Calculated properties

binary-encounter-Bethe (BEB) theory on Hartree-Fock orbitals with an ωB97M-V threshold gives gaseous InHI (name: hydridoiodoindium) (remark: this method missed its lab check) a total electron-impact ionization cross section at the peak of 10.1 Å². HSE06 predicts that interstitial H near the interface of pseudomorphic Al0.5Ga0.5N on GaN(0001) (2.4 Å into the Al0.5Ga0.5N from interface 1, the Ga face, (0001), of GaN against Al0.5Ga0.5N, bonded to 1 N at charge +1, bonded to 1 Al + 2 Ga at charge -1) (remark: one site in one model; shallow levels aren't counted) has a preferred charge state in the p-type limit (Fermi level at the GaN VBM) of 1 e and a stable charge state at the CBM of GaN of -1 e.